Calculated properties

With hybrid DFT (HSE06), we obtain for trigonal MgAs₂O₆ (P3̄1m) a calculated band gap of 5.46 eV.